First-principles data

Task: estimate the r2SCAN shifted to the HSE06 gap result for Rb2AcNpO6 (Fm-3m).
Answer: refractive index at long wavelengths 1.98, electronic permittivity 3.90, refractive index at 589 nm 2.04, Abbe number 21, onset of direct absorption at 1 per μm 4.07 eV and calculated onset above band gap 1.06 eV

Q: What does r2SCAN+rVV10 shifted to the HSE06 gap give for SrPb2GeTe4 (P2/m)?
A: The refractive index at long wavelengths is 4.19, the electronic permittivity is 17.5, the refractive index at 589 nm is 5.80, the birefringence at long wavelengths is 0.102, the birefringence at 589 nm is 0.783 and the onset of direct absorption at 1 per μm is 1.38 eV.